Simulation summary

compound & case & method & remark & energy change on moving the solute from a substitutional site in bulk NiSi to the segregation site [eV] \\
\hline
Ni-site Zn at the (110) twin boundary in NiSi (MnP structure type) & Ni-site substitution, d = 2.9 Å from the GB plane, GB area per solute 0.68 nm² & r²SCAN & not checked against measurements & -0.15 \\